{"compound": "Nb₂TiSe₆", "system": "2D sheet", "method": "r²SCAN", "lattice constant a [Å]": 3.516, "lattice constant b [Å]": 18.37, "height between the outermost atoms [Å]": 3.302}
{"compound": "Si3C2Ge", "space_group": "C222", "method": "GGA-PBEsol", "lattice constant a [Å]": 4.723, "lattice constant b [Å]": 14.16, "lattice constant c [Å]": 4.780}